Calculated properties

gaseous CoCp(CO)(NMe3)⁺, cation of: carbonyl(cyclopentadienyl)(trimethylamine)cobalt
functional: ωB97M-V//ωB97X-D3(BJ)
spin multiplicity of the ground state: 2